We ran r2SCAN+rVV10 on C15H19ClO3 (P-1) and found that its C44 is 5.4 GPa, its C55 is 4.2 GPa, its C66 is 6.3 GPa, its C14 is -0.4 GPa, its C15 is -0.1 GPa and its C16 is 0.5 GPa.

We ran DFT (r2SCAN) on Ta5VIr2 (P-4m2) and found that its C11 is 513 GPa, its C12 is 124 GPa, its C13 is 132 GPa, its C33 is 510 GPa, its C44 is 105 GPa and its C66 is 103 GPa.

We ran DFT (r2SCAN) on Hf3Zr2Ni2 (C2/m) and found that its C46 is -1.2 GPa.

We ran DFT (r2SCAN) on LaMoON2 (P2_1/c) and found that its C46 is -0.3 GPa.

When y-Y2Si2O7 is calculated with DFT (r2SCAN), the C44 is 68.9 GPa, the C55 is 51.1 GPa, the C66 is 102 GPa, the C15 is -15.3 GPa, the C25 is -21.6 GPa and the C35 is 7.5 GPa.

When ZrPd6In (P4/mmm) is calculated with DFT (r2SCAN), the C11 is 242 GPa, the C12 is 136 GPa, the C13 is 136 GPa, the C33 is 237 GPa, the C44 is 89.1 GPa and the C66 is 87.7 GPa.

We ran r2SCAN+rVV10 on C14H12Cl2O2 (P-1) and found that its C45 is 0.5 GPa, its C46 is 0.5 GPa and its C56 is -2.4 GPa.

When NiReF6 (R-3) is calculated with r2SCAN+U, the C15 is 1.6 GPa.

We ran DFT (r2SCAN) on Ca2RhCuIn (Imm2) and found that its C11 is 115 GPa, its C12 is 45.5 GPa, its C13 is 63.7 GPa, its C22 is 78.4 GPa, its C23 is 34.4 GPa and its C33 is 112 GPa.

We ran DFT (r2SCAN) on Mg2CdS3 (Fdd2) and found that its C44 is 29.5 GPa, its C55 is 29.6 GPa and its C66 is 10.7 GPa.

When Ca2MgPN (P4/mmm) is calculated with DFT (r2SCAN), the C11 is 170 GPa, the C12 is 18.0 GPa, the C13 is 34.7 GPa, the C33 is 180 GPa, the C44 is 66.9 GPa and the C66 is 48.4 GPa.

We ran DFT (r2SCAN) on LaZn3Ge (Cmcm) and found that its C11 is 125 GPa, its C12 is 67.7 GPa, its C13 is 51.7 GPa, its C22 is 117 GPa, its C23 is 60.5 GPa and its C33 is 140 GPa.

When CsLiGd2O4 (Cmcm) is calculated with DFT (r2SCAN), the C11 is 195 GPa, the C12 is 44.5 GPa, the C13 is 47.7 GPa, the C22 is 153 GPa, the C23 is 68.8 GPa and the C33 is 166 GPa.

We ran DFT (r2SCAN) on BeP2O6 (P21/c) and found that its C44 is 40.9 GPa, its C55 is 36.8 GPa, its C66 is 28.0 GPa, its C15 is -0.3 GPa, its C25 is -22.4 GPa and its C35 is -34.1 GPa.

When Ba2MgAl2Sb4 (C2/m) is calculated with r2SCAN+rVV10, the C11 is 55.3 GPa, the C12 is 15.1 GPa, the C13 is 25.5 GPa, the C22 is 94.4 GPa, the C23 is 25.6 GPa and the C33 is 76.5 GPa.

When CaYCuSe3 (P2_1/m) is calculated with DFT (r2SCAN), the C44 is 23.4 GPa, the C55 is 28.2 GPa, the C66 is 38.4 GPa, the C15 is -3.0 GPa, the C25 is -1.8 GPa and the C35 is 4.5 GPa.

When K4P4O12·2H2O (P-1) is calculated with DFT (r2SCAN), the C24 is 0.8 GPa, the C25 is 2.2 GPa, the C26 is -0.8 GPa, the C34 is -1.2 GPa, the C35 is 1.6 GPa and the C36 is 1.4 GPa.

We ran r2SCAN+rVV10 on C12H12FeO6 (P2_1/c) and found that its C11 is 134 GPa, its C12 is 36.5 GPa, its C13 is 37.8 GPa, its C22 is 39.1 GPa, its C23 is 25.6 GPa and its C33 is 39.2 GPa.

When MnB2O4 (C2/c) is calculated with r2SCAN+U, the C11 is 285 GPa, the C12 is 99.6 GPa, the C13 is 98.8 GPa, the C22 is 213 GPa, the C23 is 129 GPa and the C33 is 340 GPa.

We ran DFT (r2SCAN) on LaYRhPt (Amm2) and found that its C11 is 119 GPa, its C12 is 88.9 GPa, its C13 is 95.1 GPa, its C22 is 115 GPa, its C23 is 60.5 GPa and its C33 is 145 GPa.

When BaAg (Cmcm) is calculated with DFT (r2SCAN), the C11 is 36.3 GPa, the C12 is 15.3 GPa, the C13 is 19.3 GPa, the C22 is 29.0 GPa, the C23 is 18.3 GPa and the C33 is 39.3 GPa.

We ran r2SCAN+rVV10 on TlUH2Br8 (P-1) and found that its C44 is 7.4 GPa, its C55 is 4.1 GPa, its C66 is 6.1 GPa, its C14 is 0.6 GPa, its C15 is 2.2 GPa and its C16 is 2.3 GPa.

We ran r2SCAN+rVV10 on GeIrS4 (C2/m) and found that its C46 is -8.3 GPa.

When C10H8CuN2O6PV (P-1) is calculated with r2SCAN+rVV10, the C44 is 5.3 GPa, the C55 is 17.1 GPa, the C66 is 9.6 GPa, the C14 is -0.2 GPa, the C15 is 5.1 GPa and the C16 is -7.6 GPa.